DFT results

GaAl5N3As3 (P3m1) / PBEsol / ρ_calc 4.109 g/cc / avg. NN distance r_NN 2.066 Å / cell length a 3.538 Å / lattice parameter c 17.57 Å / average distance from the As site to its 4 nearest neighbors 2.358 Å